PET-OMat-S (machine-learned potential) predicts that ordered Sn0.5Ge0.1Si0.4 in Imm2, no. 44 (-3% biaxial strain parallel to (001)) has an energy relative to the unstrained cell of 15.12 meV/atom and a mean in-plane stress, positive in tension of -2.955 GPa. r²SCAN+D3(BJ)-ATM gives a 2D sheet of SnSeS (+1.5% in-plane biaxial strain) an energy relative to the unstrained cell of 5.119 meV/atom and a mean in-plane stress, positive in tension of 1.303 N/m. SevenNet-l3i5+D3(BJ) (machine-learned potential) predicts that HfZrGe2O8 in I-4 (+3% biaxial strain in the (001) plane) has an energy relative to the unstrained cell of 23.98 meV/atom and a mean in-plane stress, positive in tension of 11.81 GPa. MACE-MPA-0 (machine-learned potential) gives Co2Ni3Si10 in R-3m, no. 166 (+1.6% equibiaxial strain in (0001), other strain components zero) an energy relative to the unstrained cell of 8.069 meV/atom and a mean in-plane stress, positive in tension of 5.743 GPa. DFT-PBE gives MgZnAl4O8 in F-43m, no. 216 (+2.25% equibiaxial strain in (001), other strain components zero) an energy relative to the unstrained cell of 11.57 meV/atom and a mean in-plane stress, positive in tension of 8.375 GPa. PET-OMat-S (machine-learned potential) predicts that CaSc2Si2O8 in P-3c1, no. 165 (-2.4% equibiaxial strain in (0001), other strain components zero) has an energy relative to the unstrained cell of 10.53 meV/atom and a mean in-plane stress, positive in tension of -4.932 GPa. PET-MAD-S 1.6 (machine-learned potential) predicts that Ti5HfCN5 in Cm, no. 8 (ε = +1% along [100], all other strain components zero) has an energy relative to the unstrained cell of 1.492 meV/atom and a uniaxial stress, positive in tension of 4.671 GPa. DFT-r2SCAN gives Y3Sc2AlN6 in Cm, no. 8 (+0.8% biaxial strain parallel to (100)) an energy relative to the unstrained cell of 1.766 meV/atom and a mean in-plane stress, positive in tension of 2.916 GPa. PET-MAD-S 1.6 (machine-learned potential) predicts that Hf3ZrCN3 in Pmm2, no. 25 (-3% biaxial strain parallel to (001)) has an energy relative to the unstrained cell of 33.60 meV/atom and a mean in-plane stress, positive in tension of -15.74 GPa. MACE-MPA-0 (machine-learned potential) predicts that alpha-Ga2O3 in R-3c (-1.2% uniaxial strain along [0001]) has an energy relative to the unstrained cell of 1.133 meV/atom and a uniaxial stress, positive in tension of -3.025 GPa. PET-MAD-S 1.6 (machine-learned potential) gives ordered Hf0.5Ti0.5O2 in P2_1/c, no. 14 ([100] axis strained uniaxially by -2%) an energy relative to the unstrained cell of 2.723 meV/atom and a uniaxial stress, positive in tension of -3.768 GPa. MACE-MPA-0+D3(BJ) (machine-learned potential) predicts that 3R-MoS2 in R3m, no. 160 (+2.25% biaxial strain parallel to (0001)) has an energy relative to the unstrained cell of 19.64 meV/atom and a mean in-plane stress, positive in tension of 7.526 GPa.